First-principles data

[PBEsol] Zr2Si (I4/mcm), Cu substituting for Si, 1 in 8: density of states within about 0.4 eV of the Fermi level = 0.745 states/eV per atom
[r²SCAN+SOC] Ga2Pt2ScZn2 (0001) surface (R-3m, rhombohedral), 13.8 Å film: work function = 4.07 eV
[TM] ordered Fe3Si0.75Ge0.25 (Pm-3m, cubic) (remark: doubtful: it includes the strain energy of another functional's geometry): energy of mixing from Fe3Ge and Fe3Si in the Fm-3m structure = 1.889 meV/atom
[WC] KLiO (Cmce, orthorhombic): calculated smallest direct gap = 2.580 eV
[LDA] Ba2PtSi (Amm2), Sr substituting for Ba (next to 6 Ba, 3 Pt and 4 Si), 1 in 16 (remark: doubtful: it includes the strain energy of another functional's geometry): substitution energy = -0.04 eV
[OFR2] CsN2V (I41/amd, tetragonal): volume = 17.9 Å³ per atom
[HSE06] double perovskite HfLa2MgO6, O-site N (site 1 of 3), 1 in 24: calculated widest gap near the Fermi level = 3.112 eV, calculated gap between filled and empty levels = 2.353 eV, net spin moment of the cell = 1 μB, largest spin moment on one atom = 0.708 μB
[r²SCAN+SOC] ordered Ba0.75Ca0.25 (110) surface (P4/mmm, tetragonal), 10.1 Å film: density of states within about 0.2 eV of the Fermi level = 1.497 states/eV per atom
[PET-OMAD-S (machine-learned potential)] Mo6NbV2W3 (010) surface (Cmmm, orthorhombic), 4.7 Å film: surface energy = 3.65 J/m²
[TASK] CdISb (P21/m, monoclinic), atomically thin sheet, 2 layers: ionization potential = 5.39 eV
[r2SCAN] In2SSn (110) surface (I-42d, tetragonal), 4.4 Å film: mean distance to the nearest neighbour = 2.623 Å, distance between the film's outermost nuclei = 3.786 Å, shortest distance between two atoms = 2.512 Å
[vdW-DF3-opt2] SiTaZr (100) surface (P4/nmm, tetragonal), 7.6 Å film: density of states within about 0.2 eV of the Fermi level = 1.005 states/eV per atom
[PBEsol] Hf3NiRu2 (110) surface (P4/mmm, tetragonal), 4.5 Å film: surface energy = 2.03 J/m²
[r2SCAN] γ′-Co3Ta, Co-site Sb, 1 in 24: density of states within about 0.4 eV of the Fermi level = 0.715 states/eV per atom
[PBEsol] MgVO3 (Cmcm), Ni substituting for V, 16.7% Ni (remark: doubtful: the moment doesn't fit the electron count, so bands are partly filled on this k-mesh): net spin moment of the cell = 6.044 μB, largest spin moment on one atom = 1.612 μB
[HSE06] I6Na2SbTl (R3, rhombohedral): calculated widest gap near the Fermi level = 2.500 eV, calculated gap between filled and empty levels = 2.500 eV